Computed values

hybrid DFT (HSE06) gives C on O's site next to Si on Zr's site in monoclinic ZrO2 (P21/c) (charge +3, spin 1/2, on the O site with 3 Zr at a mean 2.09 Å, about C1 symmetry, nucleus: Zr with 7 O at 2.03 to 2.35 Å, 3.37 Å from the atom with the most spin) a ⁹¹Zr quadrupole coupling constant CQ of -35.7 MHz, an asymmetry parameter η of 0.62, a net unpaired spin inside the atomic Voronoi polyhedron of 0.010 electrons, a site-projected net spin of s character (PAW sphere) of 0.002 electrons and a d-orbital spin population in the atom's PAW sphere of 0.006 electrons.
r²SCAN on HSE06 geometries gives an Y-for-Hf substitution adjacent to a Sc-for-Hf substitution in HfO₄Zr (Pc) (polar orthorhombic phase, Hf and Zr in alternate (001) planes, charge -1, spin 1/2, about C1 symmetry, nucleus: Zr with 7 O at 2.04 to 2.24 Å, 2.14 Å from the atom with the most spin) (remark: this charge is never the stable one) a ⁹¹Zr quadrupole coupling constant CQ of 17.1 MHz and a net unpaired spin inside the atomic Voronoi polyhedron of -0.009 electrons.